DFT results

| compound | system | functional | remark | result |
|---|---|---|---|---|
| isolated neutral Co–Pb atom pair | lowest electronic state found, head-on collision, vs. center-of-mass energy | scalar-relativistic ωB97M-V | not checked against measurements | apsis of the collision at 300 eV 0.899 Å; apsis of the collision at 1000 eV 0.664 Å; apsis of the collision at 3000 eV 0.4864 Å |
| an isolated pair of neutral Sr and Ag atoms | lowest electronic state found, head-on collision, by centre-of-mass energy | scalar-relativistic Hartree-Fock | not checked against measurements | apsis of the collision at 1 eV 2.420 Å; apsis of the collision at 3 eV 2.138 Å; apsis of the collision at 10 eV 1.776 Å; apsis of the collision at 30 eV 1.468 Å; apsis of the collision at 100 eV 1.163 Å; apsis of the collision at 300 eV 0.920 Å |
| an isolated pair of neutral Cd and Ta atoms | lowest electronic state found, head-on collision, by centre-of-mass energy | scalar-relativistic Hartree-Fock | not checked against measurements | apsis of the collision at 300 eV 0.969 Å; apsis of the collision at 1000 eV 0.731 Å; apsis of the collision at 3000 eV 0.538 Å |
| isolated neutral Ar–Ca atom pair | lowest electronic state found, head-on collision, vs. center-of-mass energy | scalar-relativistic MP2 | not checked against measurements | apsis of the collision at 1 eV 2.386 Å; apsis of the collision at 3 eV 2.027 Å; apsis of the collision at 10 eV 1.677 Å; apsis of the collision at 30 eV 1.347 Å; apsis of the collision at 100 eV 0.983 Å; apsis of the collision at 300 eV 0.725 Å |
| isolated neutral Cu–Kr atom pair | lowest electronic state found, head-on collision, vs. center-of-mass energy | scalar-relativistic Hartree-Fock | not checked against measurements | apsis of the collision at 1 eV 2.370 Å; apsis of the collision at 3 eV 1.916 Å; apsis of the collision at 10 eV 1.577 Å; apsis of the collision at 30 eV 1.303 Å; apsis of the collision at 100 eV 1.022 Å; apsis of the collision at 300 eV 0.804 Å |
| an isolated pair of neutral Ti and Ta atoms | lowest electronic state found, head-on collision, by centre-of-mass energy | scalar-relativistic MP2 | not checked against measurements; lacks spin-orbit coupling, which matters here; far from CCSD(T), as second order isn't enough | apsis of the collision at 10 eV 1.415 Å; apsis of the collision at 30 eV 1.262 Å |
| isolated neutral Cu–Tc atom pair | lowest electronic state found, head-on collision, vs. center-of-mass energy | scalar-relativistic ωB97M-V | not checked against measurements | apsis of the collision at 1 eV 1.862 Å; apsis of the collision at 3 eV 1.741 Å; apsis of the collision at 10 eV 1.534 Å; apsis of the collision at 30 eV 1.295 Å; apsis of the collision at 100 eV 1.037 Å; apsis of the collision at 300 eV 0.814 Å |
| isolated neutral Ti–Pb atom pair | lowest electronic state found, head-on collision, vs. center-of-mass energy | scalar-relativistic PBE0 | not checked against measurements; lacks spin-orbit coupling, which matters here | apsis of the collision at 1 eV 2.106 Å; apsis of the collision at 3 eV 1.966 Å; apsis of the collision at 10 eV 1.726 Å; apsis of the collision at 30 eV 1.466 Å; apsis of the collision at 100 eV 1.161 Å |
| isolated neutral Rb–Pd atom pair | lowest electronic state found, head-on collision, vs. center-of-mass energy | scalar-relativistic PBE0 | not checked against measurements | apsis of the collision at 1000 eV 0.665 Å; apsis of the collision at 3000 eV 0.4714 Å |
| an isolated pair of neutral V and La atoms | lowest electronic state found, head-on collision, by centre-of-mass energy | scalar-relativistic r2SCAN | not checked against measurements; r2SCAN's free V atom has a configuration that isn't the lowest in CCSD(T); r2SCAN's free La atom has a configuration that isn't the lowest in CCSD(T) | apsis of the collision at 1 eV 1.780 Å; apsis of the collision at 3 eV 1.699 Å; apsis of the collision at 10 eV 1.545 Å; apsis of the collision at 30 eV 1.347 Å; apsis of the collision at 100 eV 1.087 Å |
| isolated neutral Al–Sc atom pair | lowest electronic state found, head-on collision, vs. center-of-mass energy | scalar-relativistic CCSD(T) | not checked against measurements | apsis of the collision at 1000 eV 0.4266 Å; apsis of the collision at 3000 eV 0.2689 Å |
| isolated neutral S–Bi atom pair | lowest electronic state found, head-on collision, vs. center-of-mass energy | scalar-relativistic r2SCAN | not checked against measurements; lacks spin-orbit coupling, which matters here | apsis of the collision at 1 eV 1.842 Å; apsis of the collision at 3 eV 1.773 Å; apsis of the collision at 10 eV 1.624 Å; apsis of the collision at 30 eV 1.413 Å; apsis of the collision at 100 eV 1.123 Å |
| an isolated pair of neutral B and Lu atoms | lowest electronic state found, head-on collision, by centre-of-mass energy | scalar-relativistic MP2 | not checked against measurements | apsis of the collision at 1 eV 1.636 Å; apsis of the collision at 3 eV 1.496 Å; apsis of the collision at 10 eV 1.270 Å; apsis of the collision at 30 eV 1.047 Å; apsis of the collision at 100 eV 0.815 Å; apsis of the collision at 300 eV 0.605 Å |
| an isolated pair of neutral Mn and Br atoms | lowest electronic state found, head-on collision, by centre-of-mass energy | scalar-relativistic CCSD(T) | not checked against measurements | apsis of the collision at 30 eV 1.294 Å; apsis of the collision at 300 eV 0.796 Å; apsis of the collision at 1000 eV 0.561 Å |
| isolated neutral Ti–Tl atom pair | lowest electronic state found, head-on collision, vs. center-of-mass energy | scalar-relativistic PBE0 | not checked against measurements | apsis of the collision at 300 eV 0.885 Å; apsis of the collision at 1000 eV 0.649 Å; apsis of the collision at 3000 eV 0.4615 Å |
| isolated neutral Y–La atom pair | lowest electronic state found, head-on collision, vs. center-of-mass energy | scalar-relativistic Hartree-Fock | not checked against measurements | apsis of the collision at 3 eV 2.208 Å; apsis of the collision at 10 eV 1.904 Å; apsis of the collision at 30 eV 1.604 Å; apsis of the collision at 100 eV 1.276 Å; apsis of the collision at 300 eV 0.981 Å; apsis of the collision at 1000 eV 0.708 Å |
| an isolated pair of neutral Ca and Ru atoms | lowest electronic state found, head-on collision, by centre-of-mass energy | scalar-relativistic MP2 | not checked against measurements; far from CCSD(T), as second order isn't enough | apsis of the collision at 1 eV 1.633 Å; apsis of the collision at 3 eV 1.561 Å; apsis of the collision at 10 eV 1.427 Å |
| an isolated pair of neutral K and Tc atoms | lowest electronic state found, head-on collision, by centre-of-mass energy | scalar-relativistic r2SCAN | not checked against measurements; r2SCAN's free Tc atom has a configuration that isn't the lowest in CCSD(T) | apsis of the collision at 1 eV 2.152 Å; apsis of the collision at 3 eV 1.879 Å; apsis of the collision at 10 eV 1.584 Å; apsis of the collision at 30 eV 1.327 Å; apsis of the collision at 100 eV 1.038 Å; apsis of the collision at 300 eV 0.805 Å |
| isolated neutral Fe–I atom pair | lowest electronic state found, head-on collision, vs. center-of-mass energy | scalar-relativistic MP2 | not checked against measurements; less sure, as one determinant describes the pair poorly | apsis of the collision at 100 eV 1.110 Å |
| isolated neutral O–As atom pair | lowest electronic state found, head-on collision, vs. center-of-mass energy | scalar-relativistic Hartree-Fock | not checked against measurements | apsis of the collision at 1 eV 1.355 Å; apsis of the collision at 3 eV 1.302 Å; apsis of the collision at 10 eV 1.184 Å; apsis of the collision at 30 eV 1.032 Å; apsis of the collision at 100 eV 0.826 Å; apsis of the collision at 300 eV 0.605 Å |
| an isolated pair of neutral Mo and Pb atoms | lowest electronic state found, head-on collision, by centre-of-mass energy | scalar-relativistic Hartree-Fock | not checked against measurements; lacks spin-orbit coupling, which matters here | apsis of the collision at 1 eV 2.427 Å; apsis of the collision at 3 eV 2.188 Å; apsis of the collision at 10 eV 1.888 Å; apsis of the collision at 30 eV 1.602 Å; apsis of the collision at 100 eV 1.277 Å |
| isolated neutral Br–Ta atom pair | lowest electronic state found, head-on collision, vs. center-of-mass energy | scalar-relativistic ωB97M-V | not checked against measurements | apsis of the collision at 300 eV 0.916 Å; apsis of the collision at 1000 eV 0.677 Å; apsis of the collision at 3000 eV 0.501 Å |
| isolated neutral Ni–Y atom pair | lowest electronic state found, head-on collision, vs. center-of-mass energy | scalar-relativistic LDA | not checked against measurements | apsis of the collision at 1000 eV 0.595 Å; apsis of the collision at 3000 eV 0.415 Å |
| isolated neutral Ni–Hg atom pair | lowest electronic state found, head-on collision, vs. center-of-mass energy | scalar-relativistic LDA | not checked against measurements | apsis of the collision at 1000 eV 0.660 Å; apsis of the collision at 3000 eV 0.4852 Å |